Relaxed structures from a DFT study of an ordered monolayer of the carboxylic acid C7H6O2 (R-COOH → RCOO* + H*, R = phenyl, H* on a surface anion) on bare GaN(10-10)

They can include metastable forms, forms that only their symmetry keeps from distorting, and reference structures, such as a clean host or a free molecule. Many lattices were held, and may come from another functional. Learned potentials proposed many of the starting structures, and made any amorphous part.

A slab (14 C, 24 Ga, 12 H, 24 N and 4 O atoms), relaxed in rev-vdW-DF2 with the first 24 atoms held:
78
Lattice="-8.053 1.5158 0 -0.3234 -6.0632 0 0 0 36" pbc="T T F"
N -2.652 -5.104 1
N -7.912 -2.072 1
N -5.12 -0.557 1
Ga -7.057 -3.647 1.248
Ga -4.265 -2.131 1.248
Ga -1.473 -0.616 1.248
Ga -1.551 -3.802 1.797
Ga -6.812 -0.77 1.797
Ga -4.02 0.746 1.797
N -5.271 -3.609 1.881
N -2.479 -2.093 1.881
N -7.74 0.939 1.881
N -1.259 -4.341 3.729
N -6.519 -1.309 3.729
N -3.727 0.207 3.729
Ga -0.334 -6.043 3.779
Ga -5.595 -3.012 3.779
Ga -2.803 -1.496 3.779
Ga -2.953 -4.549 4.622
N -6.677 -4.348 4.649
N -3.885 -2.832 4.649
Ga -8.214 -1.517 4.622
N -1.093 -1.316 4.649
Ga -5.422 -0.001 4.622
N -2.645 -5.096 6.489
Ga -6.984 -3.779 6.512
Ga -4.191 -2.271 6.515
N -7.917 -2.065 6.508
Ga -1.4 -0.753 6.511
N -5.127 -0.555 6.486
Ga -4.355 -5.293 7.395
Ga -1.564 -3.785 7.437
N -5.298 -3.58 7.436
N -2.482 -2.07 7.424
Ga -6.812 -0.758 7.433
N -7.75 0.961 7.442
N -3.719 0.196 9.22
Ga -0.334 -6.055 9.279
N -1.259 -4.356 9.327
Ga -5.527 -2.999 9.327
Ga -2.85 -1.547 9.294
N -6.504 -1.302 9.319
Ga -3.034 -4.48 10.14
N -1.102 -1.34 10.142
N -6.667 -4.358 10.174
Ga -0.161 -3.025 10.201
N -3.882 -2.825 10.213
Ga -5.386 0.029 10.157
H -1.203 -1.038 11.121
H -6.851 -4.085 11.152
O -2.955 -5.401 11.916
O -4.704 -0.307 11.95
O -7.867 -2.153 11.98
C -3.504 -0.159 12.383
O -7.468 0.003 12.518
C -7.487 -1.204 12.822
H -4.463 -2.593 12.946
C -3.103 -1.022 13.52
C -3.722 -2.272 13.68
H -7.807 -3.687 13.956
C -7.066 -1.668 14.174
H -1.946 -5.702 14.261
C -2.108 -0.605 14.416
C -7.326 -2.969 14.626
H -6.181 0.235 14.612
C -3.346 -3.096 14.739
H -3.817 -4.074 14.86
C -6.401 -0.759 15.007
C -1.76 -1.422 15.489
C -2.374 -2.668 15.649
C -6.967 -3.33 15.926
H -0.994 -1.097 16.196
H -7.189 -4.334 16.293
C -6.02 -1.132 16.293
H -2.082 -3.314 16.481
C -6.319 -2.415 16.761
H -5.48 -0.427 16.931
H -6.031 -2.709 17.773

A slab (14 C, 24 Ga, 12 H, 24 N and 4 O atoms), relaxed in rev-vdW-DF2 with the first 24 atoms held:
78
Lattice="8.3763 4.5474 0 -2.4687 4.5474 0 0 0 36" pbc="T T F"
N 0.464 2.475 1
N 3.256 3.991 1
N 6.048 5.507 1
Ga 1.319 0.9 1.248
Ga 4.111 2.416 1.248
Ga 6.903 3.932 1.248
Ga -1.228 2.262 1.797
Ga 1.564 3.777 1.797
Ga 4.356 5.293 1.797
N -2.155 3.97 1.881
N 0.637 5.486 1.881
N 3.429 7.002 1.881
N -0.935 1.723 3.729
N 1.857 3.239 3.729
N 4.649 4.754 3.729
Ga -0.011 0.02 3.779
Ga 2.781 1.536 3.779
Ga 5.573 3.052 3.779
Ga 0.163 3.03 4.622
Ga 2.955 4.546 4.622
N -0.769 4.747 4.649
Ga 5.747 6.062 4.622
N 2.023 6.263 4.649
N 4.815 7.778 4.649
Ga 1.392 0.758 6.517
Ga 4.183 2.281 6.507
N 0.453 2.472 6.487
Ga 6.983 3.799 6.516
N 3.264 4.001 6.485
N 6.041 5.512 6.509
Ga -1.236 2.283 7.44
Ga 1.554 3.794 7.387
Ga 4.345 5.304 7.433
N 0.636 5.514 7.419
N 3.415 7.024 7.448
N 6.198 8.542 7.44
N 1.87 3.224 9.214
Ga 0.064 0.044 9.329
Ga 2.733 1.483 9.295
N -0.928 1.722 9.313
Ga 5.581 3.04 9.283
N 4.635 4.739 9.331
Ga 0.151 3.128 10.127
Ga 2.904 4.527 10.164
N -0.757 4.75 10.207
Ga 5.746 6.077 10.197
N 2.026 6.241 10.176
N 4.828 7.782 10.158
H 4.635 8.048 11.136
H 1.907 6.529 11.158
O 0.832 2.666 11.931
O 2.882 3.691 11.934
O 6.173 5.546 11.984
C 2.001 2.861 12.396
O 4.116 6.267 12.576
H -1.072 4.851 12.823
C 5.241 5.834 12.881
C 2.411 2.049 13.569
C -0.484 5.262 13.648
H 7.608 4.863 13.84
C 5.642 5.617 14.302
H 3.563 3.632 14.482
C 3.228 2.597 14.567
C 6.903 5.104 14.637
C -0.085 4.475 14.728
H -0.379 3.422 14.772
H 3.756 6.349 15.026
C 4.728 5.943 15.314
C 0.698 5.031 15.745
C 1.11 6.366 15.668
C 7.244 4.914 15.976
H 8.228 4.514 16.232
H 1.719 6.802 16.465
H 1.001 4.413 16.595
C 5.07 5.747 16.651
C 6.327 5.231 16.983
H 4.358 6.006 17.439
H 6.595 5.079 18.031

A slab (14 C, 24 Ga, 12 H, 24 N and 4 O atoms), relaxed in rev-vdW-DF2 with the first 24 atoms held:
78
Lattice="8.3763 4.5474 0 -2.4687 4.5474 0 0 0 36" pbc="T T F"
N 0.464 2.475 1
N 3.256 3.991 1
N 6.048 5.507 1
Ga 1.319 0.9 1.248
Ga 4.111 2.416 1.248
Ga 6.903 3.932 1.248
Ga -1.228 2.262 1.797
Ga 1.564 3.777 1.797
Ga 4.356 5.293 1.797
N -2.155 3.97 1.881
N 0.637 5.486 1.881
N 3.429 7.002 1.881
N -0.935 1.723 3.729
N 1.857 3.239 3.729
N 4.649 4.754 3.729
Ga -0.011 0.02 3.779
Ga 2.781 1.536 3.779
Ga 5.573 3.052 3.779
Ga 0.163 3.03 4.622
Ga 2.955 4.546 4.622
N -0.769 4.747 4.649
Ga 5.747 6.062 4.622
N 2.023 6.263 4.649
N 4.815 7.778 4.649
Ga 4.175 2.275 6.508
N 0.473 2.483 6.509
Ga 6.977 3.805 6.505
N 3.247 3.989 6.485
Ga -1.065 5.307 6.525
N 6.041 5.516 6.49
Ga -1.236 2.286 7.419
Ga 4.333 5.305 7.393
N 0.642 5.512 7.447
N 3.413 7.028 7.43
N 6.193 8.54 7.424
Ga 1.571 3.791 7.46
N 4.61 4.744 9.248
Ga 0.06 0.05 9.302
Ga 5.55 3.05 9.254
N 1.896 3.218 9.334
Ga 0.277 6.01 9.34
N 7.429 6.262 9.286
Ga 5.705 6.083 10.076
N 4.804 7.789 10.141
Ga 0.116 3.103 10.172
N -0.78 4.732 10.19
N 2.063 6.236 10.193
Ga 2.946 4.52 10.293
H 4.708 8.044 11.134
H 1.867 6.557 11.151
O 4.175 3.979 11.931
O 0.395 2.399 11.957
O 5.744 5.626 11.962
O 1.675 4.234 12.237
C 5.155 4.591 12.464
C 1.221 3.124 12.641
H -1.361 5.088 13.397
H 2.416 6.646 13.564
C 5.701 4.1 13.756
C 1.639 2.553 13.952
C 1.512 1.177 14.189
H 6.637 5.993 14.19
C 3.011 7.327 14.18
C 6.455 4.978 14.55
H 2.287 4.447 14.711
C 2.188 3.385 14.934
C -0.545 5.194 15.412
C 3.564 6.895 15.385
H -0.628 4.119 15.593
H 3.428 5.862 15.71
C 6.956 4.551 15.776
C 2.578 2.856 16.162
C 4.286 7.779 16.189
C 2.448 1.484 16.401
H 7.53 5.242 16.399
H 3.001 3.507 16.932
H 4.7 7.434 17.14
H 0.3 5.61 17.357

A slab (7 C, 16 Ga, 6 H, 16 N and 2 O atoms), relaxed in rev-vdW-DF2 with the first 16 atoms held:
47
Lattice="0.3234 6.0632 0 -5.2608 3.0316 0 0 0 36" pbc="T T F"
N -4.797 5.507 1
N -2.005 7.022 1
Ga -3.942 3.932 1.248
Ga -1.15 5.448 1.248
Ga -1.228 2.262 1.797
Ga -3.697 6.809 1.797
N -2.155 3.97 1.881
N -4.624 8.518 1.881
N -0.935 1.723 3.729
N -3.404 6.27 3.729
Ga -0.011 0.02 3.779
Ga -2.48 4.567 3.779
N -3.561 3.231 4.649
N -0.769 4.747 4.649
Ga -5.098 6.062 4.622
Ga -2.306 7.578 4.622
Ga -3.87 3.798 6.512
Ga -1.074 5.305 6.518
N -4.806 5.511 6.494
N -1.998 7.027 6.495
Ga -1.233 2.273 7.439
N -2.173 3.981 7.43
Ga -3.709 6.835 7.395
N -4.635 8.557 7.44
N -3.4 6.251 9.228
Ga -2.42 4.564 9.296
Ga 0.273 6.039 9.327
N -0.925 1.72 9.354
Ga 0.143 3.152 10.135
Ga -2.342 7.559 10.141
N -3.549 3.209 10.167
N -0.786 4.762 10.221
H -3.71 3.499 11.141
O -4.346 5.631 11.915
O -2.453 6.91 11.993
C -3.189 5.93 12.383
H -0.613 5.628 13.051
C -2.647 5.044 13.445
C -1.261 4.991 13.656
H -4.577 4.235 13.974
C -3.502 4.189 14.159
C -0.736 4.082 14.573
H -4.916 7.045 14.714
C -2.971 3.296 15.088
C -1.588 3.238 15.29
H -3.634 2.638 15.653
H -1.173 2.522 16.004

A slab (7 C, 16 Ga, 6 H, 16 N and 2 O atoms), relaxed in rev-vdW-DF2 with the first 16 atoms held:
47
Lattice="5.5842 3.0316 0 -2.4687 4.5474 0 0 0 36" pbc="T T F"
N 0.464 2.475 1
N 3.256 3.991 1
Ga 1.319 0.9 1.248
Ga 4.111 2.416 1.248
Ga -1.228 2.262 1.797
Ga 1.564 3.777 1.797
N -2.155 3.97 1.881
N 0.637 5.486 1.881
N -0.935 1.723 3.729
N 1.857 3.239 3.729
Ga -0.011 0.02 3.779
Ga 2.781 1.536 3.779
Ga 0.163 3.03 4.622
Ga 2.955 4.546 4.622
N -0.769 4.747 4.649
N 2.023 6.263 4.649
Ga 1.402 0.76 6.518
Ga 4.179 2.278 6.513
N 0.476 2.482 6.494
N 3.24 3.989 6.493
Ga -1.236 2.278 7.383
Ga 1.553 3.794 7.446
N 3.41 7.018 7.418
N 0.631 5.517 7.453
N -0.922 1.705 9.217
Ga -2.41 4.573 9.287
Ga 0.266 6.026 9.341
N 1.859 3.225 9.357
Ga 0.076 3.094 10.144
Ga 2.986 4.576 10.116
N -0.783 4.742 10.219
N 2.035 6.249 10.171
H 1.899 6.523 11.153
O 3.617 4.199 11.939
O 0.05 2.244 11.959
C 4.816 4.4 12.387
H -0.704 5.4 13.079
C 5.269 3.49 13.471
C -1.409 4.845 13.701
H 3.273 2.858 13.995
C 4.339 2.73 14.198
C -0.972 3.929 14.656
H 0.099 3.771 14.806
C 2.314 6.379 15.165
C 3.685 6.216 15.391
H 1.59 5.796 15.738
H 4.032 5.493 16.134

A slab (7 C, 16 Ga, 6 H, 16 N and 2 O atoms), relaxed in rev-vdW-DF2 with the first 16 atoms held:
47
Lattice="5.5842 3.0316 0 -2.4687 4.5474 0 0 0 36" pbc="T T F"
N 0.464 2.475 1
N 3.256 3.991 1
Ga 1.319 0.9 1.248
Ga 4.111 2.416 1.248
Ga -1.228 2.262 1.797
Ga 1.564 3.777 1.797
N -2.155 3.97 1.881
N 0.637 5.486 1.881
N -0.935 1.723 3.729
N 1.857 3.239 3.729
Ga -0.011 0.02 3.779
Ga 2.781 1.536 3.779
Ga 0.163 3.03 4.622
Ga 2.955 4.546 4.622
N -0.769 4.747 4.649
N 2.023 6.263 4.649
Ga 1.397 0.769 6.512
Ga 4.182 2.272 6.517
N 0.473 2.488 6.494
N 3.242 3.986 6.494
Ga 1.555 3.799 7.446
N -2.16 3.997 7.414
Ga 4.345 5.311 7.384
N 0.613 5.51 7.451
N 4.653 4.736 9.219
Ga 0.384 6.095 9.338
Ga 3.059 7.547 9.283
N 1.869 3.235 9.359
Ga 0.125 3.015 10.118
Ga 2.942 4.668 10.146
N -0.763 4.722 10.162
N 2.027 6.284 10.217
H -0.93 4.996 11.139
O 0.152 2.213 11.921
O 3.645 4.328 11.995
C -0.74 1.405 12.402
H 1.79 1.034 13.322
C 5.286 3.535 13.499
C -1.407 4.943 13.829
H 3.296 2.808 13.865
C 4.347 2.717 14.144
C -0.991 4.007 14.775
H 0.073 3.895 14.997
C 2.296 6.352 15.11
C 3.655 6.229 15.419
H 1.561 5.723 15.618
H 3.984 5.491 16.155

A slab (14 C, 40 Ga, 12 H, 40 N and 4 O atoms), relaxed in rev-vdW-DF2 with the first 40 atoms held:
110
Lattice="-2.1454 10.6106 0 -8.053 1.5158 0 0 0 36" pbc="T T F"
N -2.328 0.959 1
N -7.589 3.991 1
N -4.797 5.507 1
N -2.005 7.022 1
N -7.266 10.054 1
Ga -6.734 2.416 1.248
Ga -3.942 3.932 1.248
Ga -1.15 5.448 1.248
Ga -6.411 8.479 1.248
Ga -3.619 9.995 1.248
Ga -1.228 2.262 1.797
Ga -6.489 5.293 1.797
Ga -3.697 6.809 1.797
Ga -8.957 9.841 1.797
Ga -6.165 11.357 1.797
N -4.948 2.455 1.881
N -2.155 3.97 1.881
N -7.416 7.002 1.881
N -4.624 8.518 1.881
N -9.885 11.549 1.881
N -0.935 1.723 3.729
N -6.196 4.754 3.729
N -3.404 6.27 3.729
N -8.665 9.302 3.729
N -5.873 10.818 3.729
Ga -0.011 0.02 3.779
Ga -5.272 3.052 3.779
Ga -2.48 4.567 3.779
Ga -7.74 7.599 3.779
Ga -4.948 9.115 3.779
Ga -2.63 1.514 4.622
N -6.354 1.715 4.649
N -3.561 3.231 4.649
Ga -7.89 4.546 4.622
Ga -5.098 6.062 4.622
N -8.822 6.263 4.649
Ga -2.306 7.578 4.622
N -6.03 7.778 4.649
N -3.238 9.294 4.649
Ga -7.567 10.609 4.622
N -2.33 0.959 6.484
Ga -6.658 2.272 6.522
Ga -3.874 3.796 6.51
N -7.586 3.997 6.513
N -4.803 5.51 6.486
Ga -9.117 6.826 6.524
N -1.992 7.03 6.494
Ga -6.343 8.337 6.521
Ga -3.538 9.855 6.513
N -7.28 10.054 6.494
Ga -4.04 0.764 7.39
Ga -1.248 2.27 7.4
N -4.957 2.489 7.437
N -2.175 3.98 7.424
Ga -6.493 5.338 7.421
Ga -3.702 6.833 7.383
N -4.628 8.545 7.418
N -9.903 11.567 7.448
N -7.436 7.04 7.459
Ga -8.96 9.848 7.458
N -3.389 6.253 9.213
N -5.88 10.798 9.221
Ga -7.988 1.528 9.333
N -0.942 1.692 9.314
Ga -5.318 3 9.322
Ga -2.43 4.57 9.285
N -6.162 4.75 9.326
Ga -5 9.06 9.286
Ga -7.703 7.584 9.423
N -8.656 9.302 9.374
Ga -7.958 4.681 9.962
Ga -2.68 1.501 10.11
Ga -5.101 6.18 10.125
Ga -2.348 7.567 10.139
N -6.36 1.736 10.243
N -3.55 3.21 10.154
N -8.84 6.262 10.212
N -6.011 7.789 10.228
N -3.239 9.279 10.16
Ga -7.583 10.724 10.168
H -3.708 3.498 11.128
H -3.388 9.546 11.143
O -2.671 0.773 11.927
O -4.329 5.58 11.881
O -2.493 6.934 11.992
O -6.831 10.304 11.976
C -3.203 5.938 12.385
C -5.641 10.493 12.386
H -6.552 8.061 13.011
H -4.368 3.774 13.515
C -2.667 5.107 13.494
C -5.116 9.604 13.452
C -5.713 8.349 13.648
H -8.912 7.779 13.666
C -3.388 3.99 13.947
H -1.365 0.327 14.006
C -1.409 5.397 14.039
C -3.978 9.968 14.189
C -5.17 7.468 14.581
H -5.603 6.472 14.704
C -2.847 3.165 14.93
C -8.931 6.091 15.031
C -3.455 9.089 15.135
H -3.401 2.287 15.271
C -4.049 7.838 15.33
C -1.592 3.457 15.473
H -7.953 6.321 15.459
H -2.572 9.37 15.712
H -3.621 7.139 16.053
H -1.168 2.809 16.244

A slab (14 C, 40 Ga, 12 H, 40 N and 4 O atoms), relaxed in rev-vdW-DF2 with the first 40 atoms held:
110
Lattice="-13.6372 -1.5158 0 -0.3234 -6.0632 0 0 0 36" pbc="T T F"
N -5.444 -6.62 1
N -13.497 -5.104 1
N -2.652 -5.104 1
N -10.705 -3.588 1
N -7.912 -2.072 1
Ga -12.642 -6.679 1.248
Ga -9.85 -5.163 1.248
Ga -7.057 -3.647 1.248
Ga -4.265 -2.131 1.248
Ga -1.473 -0.616 1.248
Ga -4.343 -5.317 1.797
Ga -12.396 -3.802 1.797
Ga -1.551 -3.802 1.797
Ga -9.604 -2.286 1.797
Ga -6.812 -0.77 1.797
N -10.855 -6.64 1.881
N -8.063 -5.125 1.881
N -5.271 -3.609 1.881
N -13.324 -2.093 1.881
N -2.479 -2.093 1.881
N -4.051 -5.856 3.729
N -12.104 -4.341 3.729
N -1.259 -4.341 3.729
N -9.312 -2.825 3.729
N -6.519 -1.309 3.729
Ga -11.179 -6.043 3.779
Ga -0.334 -6.043 3.779
Ga -8.387 -4.527 3.779
Ga -5.595 -3.012 3.779
Ga -2.803 -1.496 3.779
N -12.261 -7.38 4.649
Ga -5.745 -6.065 4.622
N -9.469 -5.864 4.649
Ga -2.953 -4.549 4.622
N -6.677 -4.348 4.649
Ga -11.006 -3.033 4.622
Ga -0.161 -3.033 4.622
N -3.885 -2.832 4.649
Ga -8.214 -1.517 4.622
N -1.093 -1.316 4.649
Ga -12.56 -6.824 6.516
N -5.441 -6.623 6.488
Ga -9.774 -5.297 6.51
N -13.496 -5.106 6.489
N -2.659 -5.095 6.515
Ga -6.981 -3.786 6.522
N -10.701 -3.578 6.491
Ga -4.19 -2.28 6.525
N -7.922 -2.073 6.492
Ga -1.403 -0.746 6.514
Ga -7.148 -6.815 7.401
N -10.856 -6.619 7.427
Ga -4.379 -5.301 7.417
N -8.09 -5.099 7.431
Ga -12.402 -3.778 7.392
Ga -1.55 -3.772 7.407
N -5.284 -3.588 7.432
Ga -9.608 -2.274 7.436
N -13.349 -2.068 7.437
N -2.48 -2.059 7.45
N -12.084 -4.351 9.224
N -6.506 -1.32 9.228
Ga -13.896 -7.561 9.319
Ga -11.202 -6.095 9.294
N -4.068 -5.892 9.338
Ga -8.324 -4.519 9.317
N -1.231 -4.35 9.33
N -9.316 -2.834 9.345
Ga -2.841 -1.537 9.333
Ga -5.599 -3.05 9.361
Ga -3.042 -4.413 9.937
Ga -13.746 -4.524 10.142
Ga -11.086 -2.947 10.133
Ga -8.176 -1.502 10.139
N -12.261 -7.356 10.22
Ga -5.854 -5.987 10.159
N -9.458 -5.888 10.159
N -6.691 -4.33 10.213
N -3.892 -2.832 10.202
N -1.079 -1.334 10.184
H -9.608 -5.594 11.134
H -1.216 -1.068 11.169
O -11.06 -3.886 11.909
O -13.152 -4.801 11.989
O -7.587 -1.793 11.973
O -5.545 -0.765 11.968
C -11.928 -4.704 12.381
C -6.385 -1.622 12.409
H -7.434 -3.996 13.057
H -13.112 -6.99 13.159
C -11.465 -5.632 13.442
C -5.946 -2.509 13.515
C -12.192 -6.801 13.714
C -6.607 -3.729 13.718
H -9.701 -4.469 13.887
C -10.253 -5.385 14.11
H -4.309 -1.235 14.097
C -4.83 -2.174 14.294
C -11.378 -1.658 14.638
C -6.154 -4.603 14.705
H -6.641 -5.571 14.841
H -11.928 -2.58 14.835
C -9.779 -6.301 15.045
C -4.397 -3.042 15.294
C -10.173 -1.41 15.303
C -5.058 -4.258 15.499
H -8.843 -6.106 15.574
H -3.534 -2.779 15.909
H -9.788 -2.137 16.021
H -4.707 -4.946 16.272

A slab (14 C, 40 Ga, 12 H, 40 N and 4 O atoms), relaxed in rev-vdW-DF2 with the first 40 atoms held:
110
Lattice="-2.1454 10.6106 0 -8.053 1.5158 0 0 0 36" pbc="T T F"
N -2.328 0.959 1
N -7.589 3.991 1
N -4.797 5.507 1
N -2.005 7.022 1
N -7.266 10.054 1
Ga -6.734 2.416 1.248
Ga -3.942 3.932 1.248
Ga -1.15 5.448 1.248
Ga -6.411 8.479 1.248
Ga -3.619 9.995 1.248
Ga -1.228 2.262 1.797
Ga -6.489 5.293 1.797
Ga -3.697 6.809 1.797
Ga -8.957 9.841 1.797
Ga -6.165 11.357 1.797
N -4.948 2.455 1.881
N -2.155 3.97 1.881
N -7.416 7.002 1.881
N -4.624 8.518 1.881
N -9.885 11.549 1.881
N -0.935 1.723 3.729
N -6.196 4.754 3.729
N -3.404 6.27 3.729
N -8.665 9.302 3.729
N -5.873 10.818 3.729
Ga -0.011 0.02 3.779
Ga -5.272 3.052 3.779
Ga -2.48 4.567 3.779
Ga -7.74 7.599 3.779
Ga -4.948 9.115 3.779
Ga -2.63 1.514 4.622
N -6.354 1.715 4.649
N -3.561 3.231 4.649
Ga -7.89 4.546 4.622
Ga -5.098 6.062 4.622
N -8.822 6.263 4.649
Ga -2.306 7.578 4.622
N -6.03 7.778 4.649
N -3.238 9.294 4.649
Ga -7.567 10.609 4.622
N -2.335 0.968 6.513
Ga -6.656 2.274 6.519
Ga -3.864 3.789 6.523
N -7.591 3.99 6.486
Ga -1.078 5.318 6.511
N -4.785 5.515 6.494
N -2.022 7.025 6.494
Ga -6.328 8.334 6.519
Ga -3.55 9.858 6.517
N -7.263 10.051 6.487
Ga -1.227 2.295 7.406
N -4.959 2.475 7.425
N -2.159 4.009 7.447
Ga -6.49 5.309 7.397
Ga -3.71 6.827 7.446
N -7.434 7.018 7.422
Ga -8.972 9.861 7.392
Ga -6.196 11.37 7.417
N -9.913 11.572 7.431
N -4.631 8.549 7.453
N -6.181 4.739 9.224
N -8.653 9.29 9.223
Ga -7.988 1.539 9.312
N -0.908 1.716 9.322
Ga -2.516 4.538 9.329
Ga -7.667 7.608 9.294
Ga -4.993 9.047 9.344
N -5.886 10.776 9.335
Ga -5.269 3.01 9.351
N -3.406 6.267 9.36
Ga -2.714 1.647 9.927
Ga -7.845 4.579 10.141
Ga -2.273 7.609 10.127
N -6.361 1.733 10.21
N -3.564 3.231 10.187
Ga -5.188 6.118 10.162
N -8.811 6.251 10.166
N -6.041 7.771 10.229
N -3.229 9.285 10.184
Ga -7.664 10.691 10.152
H -8.946 6.522 11.15
H -3.352 9.56 11.169
O -5.186 5.217 11.94
O -1.644 7.233 11.945
O -7.278 4.311 11.984
O -7.69 9.843 11.963
C -6.043 4.37 12.366
C -8.495 8.955 12.391
H -3.514 3.875 13.087
H -5.965 8.58 13.167
C -5.586 3.356 13.345
C -8.026 8.036 13.458
C -4.213 3.207 13.592
H -7.564 2.581 13.7
C -6.652 7.946 13.73
C -6.502 2.467 13.927
H -1.943 5.747 13.89
C -8.93 7.191 14.121
C -3.764 2.175 14.415
H -2.692 2.048 14.591
C -6.189 7.015 14.656
C -6.049 1.445 14.757
H -5.117 6.92 14.843
C -4.68 1.294 14.997
C -8.461 6.271 15.056
H -8.906 11.357 15.204
C -7.091 6.178 15.319
H -1.112 4.101 15.576
H -6.472 11.087 15.63
H -6.723 5.44 16.036

A slab (14 C, 40 Ga, 12 H, 40 N and 4 O atoms), relaxed in rev-vdW-DF2 with the first 40 atoms held:
110
Lattice="-13.6372 -1.5158 0 -0.3234 -6.0632 0 0 0 36" pbc="T T F"
N -5.444 -6.62 1
N -13.497 -5.104 1
N -2.652 -5.104 1
N -10.705 -3.588 1
N -7.912 -2.072 1
Ga -12.642 -6.679 1.248
Ga -9.85 -5.163 1.248
Ga -7.057 -3.647 1.248
Ga -4.265 -2.131 1.248
Ga -1.473 -0.616 1.248
Ga -4.343 -5.317 1.797
Ga -12.396 -3.802 1.797
Ga -1.551 -3.802 1.797
Ga -9.604 -2.286 1.797
Ga -6.812 -0.77 1.797
N -10.855 -6.64 1.881
N -8.063 -5.125 1.881
N -5.271 -3.609 1.881
N -13.324 -2.093 1.881
N -2.479 -2.093 1.881
N -4.051 -5.856 3.729
N -12.104 -4.341 3.729
N -1.259 -4.341 3.729
N -9.312 -2.825 3.729
N -6.519 -1.309 3.729
Ga -11.179 -6.043 3.779
Ga -0.334 -6.043 3.779
Ga -8.387 -4.527 3.779
Ga -5.595 -3.012 3.779
Ga -2.803 -1.496 3.779
N -12.261 -7.38 4.649
Ga -5.745 -6.065 4.622
N -9.469 -5.864 4.649
Ga -2.953 -4.549 4.622
N -6.677 -4.348 4.649
Ga -11.006 -3.033 4.622
Ga -0.161 -3.033 4.622
N -3.885 -2.832 4.649
Ga -8.214 -1.517 4.622
N -1.093 -1.316 4.649
Ga -12.572 -6.812 6.508
N -5.446 -6.612 6.487
Ga -9.763 -5.311 6.525
N -13.508 -5.101 6.491
N -2.644 -5.098 6.493
Ga -6.983 -3.786 6.526
N -10.704 -3.596 6.485
Ga -4.193 -2.265 6.512
N -7.91 -2.061 6.513
Ga -1.399 -0.757 6.516
Ga -7.134 -6.79 7.422
N -10.875 -6.637 7.426
Ga -4.353 -5.287 7.394
Ga -12.415 -3.775 7.387
Ga -1.558 -3.788 7.437
N -5.279 -3.569 7.439
Ga -9.62 -2.288 7.408
N -13.336 -2.054 7.436
N -2.496 -2.082 7.426
N -8.079 -5.088 7.453
N -4.04 -5.875 9.221
N -12.106 -4.359 9.217
Ga -11.138 -6.042 9.284
Ga -5.639 -3.057 9.326
N -9.32 -2.852 9.324
Ga -2.743 -1.5 9.294
N -6.485 -1.303 9.334
Ga -0.058 -0.026 9.323
Ga -8.344 -4.558 9.408
N -1.247 -4.343 9.351
Ga -8.284 -1.38 9.96
Ga -5.75 -5.935 10.145
Ga -2.988 -4.564 10.136
Ga -11.054 -3.047 10.123
Ga -0.181 -2.916 10.138
N -9.493 -5.86 10.205
N -6.672 -4.325 10.248
N -3.87 -2.853 10.156
N -11.931 -1.336 10.157
N -1.108 -1.306 10.218
H -12.412 -7.117 11.134
H -4.033 -2.571 11.132
O -4.97 -6.521 11.905
O -13.018 -4.993 11.905
O -3.094 -5.223 11.981
O -11.15 -3.677 11.972
C -3.804 -6.226 12.358
C -11.873 -4.66 12.381
H -9.304 -4.813 13.148
H -0.936 -0.211 13.185
C -2.894 -1.081 13.367
C -11.323 -5.498 13.475
C -9.944 -5.474 13.735
H -4.727 -2.185 13.667
C -1.528 -0.988 13.672
C -3.668 -2.111 13.926
H -13.229 -6.379 13.967
C -12.159 -6.373 14.186
C -0.945 -1.913 14.534
C -9.41 -6.329 14.697
H -13.512 -3.376 14.75
C -3.08 -3.032 14.79
H -8.333 -6.327 14.884
C -1.72 -2.934 15.094
C -11.619 -7.211 15.159
H -3.68 -3.839 15.217
C -9.92 -1.133 15.41
H -11.945 -1.822 15.722
H -1.257 -3.663 15.763
H -9.497 -1.804 16.161
